DFT results

[PBEsol on r2SCAN geometries] Ga_i in amorphous Ru72B28, relaxed from the largest voids, mean over sites (remark: the same calculation in r2SCAN missed its lab check; a learned potential made the glass; other atoms move most in some hops; single hops understate the barrier to diffusion): smallest single-jump activation barrier = 1.62 eV
[PBEsol on r2SCAN geometries] Pt_i in amorphous Ru70Ta30, relaxed from the largest voids, mean over sites (remark: the same calculation in r2SCAN missed its lab check; a learned potential made the glass; single hops understate the barrier to diffusion): smallest single-jump activation barrier = 1.98 eV
[RPBE on r2SCAN geometries] an extra Ga atom in amorphous Cu50Ta50, relaxed from the largest voids, mean over sites (remark: the same calculation in r2SCAN missed its lab check; a learned potential made the glass; single hops understate the barrier to diffusion): smallest single-jump activation barrier = 0.79 eV
[PBEsol on r2SCAN geometries] an extra Bi atom in amorphous Ru50Ti50, relaxed from the largest voids, mean over sites (remark: the same calculation in r2SCAN missed its lab check; a learned potential made the glass; other atoms move most in some hops; single hops understate the barrier to diffusion): smallest single-jump activation barrier = 0.80 eV
[RPBE on r2SCAN geometries] Bi_i in amorphous Ti35Al15N50, relaxed from the largest voids, mean over sites (remark: the same calculation in r2SCAN missed its lab check; a learned potential made the glass; a lower path may be missing; the glass settled further at some sites; other atoms move most in some hops; single hops understate the barrier to diffusion): smallest single-jump activation barrier = 2.62 eV, solution energy at the easiest hop's saddle against bulk Bi = 4.53 eV
[r2SCAN] Ge_i in amorphous Mo2C, relaxed from the largest voids, mean over sites (remark: this method missed its lab check; a learned potential made the glass; some hops end in hardly any well; some hops don't start from their lowest state; single hops understate the barrier to diffusion): smallest single-jump activation barrier = 1.86 eV, solution energy at the easiest hop's saddle against bulk Ge = 3.04 eV
[r2SCAN] P_i in amorphous Ru37Ta37N26, relaxed from the largest voids, mean over sites (remark: this method missed its lab check; a learned potential made the glass; single hops understate the barrier to diffusion): smallest single-jump activation barrier = 1.35 eV, solution energy at the easiest hop's saddle against bulk P = 1.12 eV
[RPBE on r2SCAN geometries] In_i in amorphous Ru37Ta37N26, relaxed from the largest voids, mean over sites (remark: the same calculation in r2SCAN missed its lab check; a learned potential made the glass; single hops understate the barrier to diffusion): smallest single-jump activation barrier = 1.66 eV, solution energy at the easiest hop's saddle against bulk In = 3.56 eV